Calculated properties

Calculations on MoCl$_{5}$* → MoCl$_{4}$* + Cl* on Mo(110) precovered with 8.0 Cl/nm² (1.12 nm² cell) with harmonic transition-state theory on RPBE//rev-vdW-DF2 (remark: the barrier may be too high, as the path starts above the reactants' lowest state; the layer rearranges into a higher form than its reference, and a lower one may exist; the barrier may be too low, as DFT didn't follow the whole path; any barrier to entering the layer is left out) yield a log10 of the reactive sticking coefficient at 300 °C, neglecting site blocking by the layer of -23.6.
Calculations on the reaction Ru(EtCp)(dmpd)* → Ru(cyclo[C(CHCH3)CHCHCHCH])(dmpd)* + H* on Ru(0001) precovered with 5.0 O per nm² (1.59 nm² cell, dmpd: 2,4-dimethylpentadienyl) with harmonic transition-state theory on rev-vdW-DF2 (remark: this method missed its lab check on clean surfaces' barriers; the barrier may be too high, as the path starts above the reactants' lowest state; any barrier to entering the layer is left out; may be too fast, as any rise to the separated fragments isn't counted) yield a log10 of the reactive sticking coefficient at 300 °C, neglecting site blocking by the layer of 0.0.
With harmonic transition-state theory on rev-vdW-DF2, we obtain for the reaction Ir(EtCp)(cod)* → Ir(cyclo[CCH2CH2CHCHCH2CH2CH])(EtCp)* + H* on Ir(111) precovered with 1.2 (EtCp) per nm² (1.61 nm² cell, cod: 1,5-cyclooctadiene) (remark: this method missed its lab check on clean surfaces' barriers; any barrier to entering the layer is left out; may be too fast, as any rise to the separated fragments isn't counted) a log10 of the reactive sticking coefficient at 300 °C, neglecting site blocking by the layer of 0.0.
With harmonic transition-state theory on optB88-vdW//rev-vdW-DF2, we obtain for the reaction Ni(tmeda)Cl2* → Ni(CH3N(CH2)CH2CH2N(CH3)CH3)Cl2* + H* on Ni/Si-terminated NiSi(111) precovered with 2.6 Si per nm² (1.54 nm² cell, tmeda: tetramethylethylenediamine) (remark: the same calculation in rev-vdW-DF2 missed its lab check on clean surfaces' barriers; may be too fast, as any rise to the separated fragments isn't counted) a common logarithm of the reaction probability per molecule striking the surface from the gas at 300 °C of -2.3.
With harmonic transition-state theory on RPBE//rev-vdW-DF2, we obtain for the elementary step Si$_{3}$H$_{8}$* → SiH$_{3}$SiH$_{2}$* + SiH$_{3}$* on Si-terminated IrSi(011) (b < a < c setting) (remark: it probably has a faster way to split; only an estimate, as no saddle converged) a common logarithm of the reaction probability per molecule striking the surface from the gas at 300 °C of -11.6.
Calculations on the reaction Al(acac)I2* → Al(acac)I* + I* on Al-terminated θ-CuAl2(001) (acac: acetylacetonate) with harmonic transition-state theory on RPBE//rev-vdW-DF2 yield a common logarithm of the reaction probability per molecule striking the surface from the gas at 300 °C of -4.0.
Calculations on O$_{2}$* → 2 O* on CO-precovered Rh(111) (6.0 CO/nm²) (1.01 nm² cell) with harmonic transition-state theory on RPBE//rev-vdW-DF2 (remark: any barrier to entering the layer is left out) yield a log10 of the reactive sticking coefficient at 300 °C, neglecting site blocking by the layer of -0.1.
With harmonic transition-state theory on rev-vdW-DF2, we obtain for the reaction AlF2I* → AlFI* + F* on Al/Co-terminated CoAl(110) (remark: this method missed its lab check on barriers) a common logarithm of the reaction probability per molecule striking the surface from the gas at 300 °C of 0.0.
With harmonic transition-state theory on optB88-vdW//rev-vdW-DF2, we obtain for the reaction Ru(acac)3* → Ru(CH3C(O)CC(CH3)O)(acac)2* + H* on Al-terminated RuAl(100) precovered with 1.2 acac per nm² (1.61 nm² cell, acac: acetylacetonate) (remark: the same calculation in rev-vdW-DF2 missed its lab check on clean surfaces' barriers; the barrier may be too high, as the path starts above the reactants' lowest state; any barrier to entering the layer is left out; may be too fast, as any rise to the separated fragments isn't counted) a log10 of the reactive sticking coefficient at 300 °C, neglecting site blocking by the layer of 0.0.
With harmonic transition-state theory on rev-vdW-DF2, we obtain for Al(CH$_{3}$)$_{3}$_ads → Al(CH$_{3}$)$_{2}$_ads + CH$_{3}$_ads on the Al/Ni-terminated (110) face of NiAl (areal density of preadsorbed Ni = 22.4 nm⁻²) (0.94 nm² cell) (remark: this method missed its lab check on clean surfaces' barriers; the surface itself rearranges; may be too fast, as any rise to the separated fragments isn't counted) a common logarithm of the reaction probability per molecule striking the surface from the gas at 300 °C of 0.0.